At the PW6B95-D3(BJ)//ωB97X-D3(BJ) (ωB97X-V for some structures) level, the gas-phase oxidative addition Ru(cymene) + H2S → RuH(cymene)(SH) (cymene: p-cymene) (remark: the same calculation in ωB97M-V missed its lab check on transition metals' reaction enthalpies) shows a reaction enthalpy at 298 K of -241.9 kJ/mol.